| Compound | Symmetry | Functional | Result |
|---|---|---|---|
| MgAl2SiN4 | No. 121 | r²SCAN | mean electron mass 0.40 m_e |
| strontium zinc chloride (SrZnCl4) | No. 88 | HSE | net moment 0.00 μB/atom |